First-principles data

GGA-PBEsol run on Hf₂ZrN₂ (R3m), (112̄0) surface plane, 8.0 Å thick finished: surface energy per unit area = 2.49 J/m^2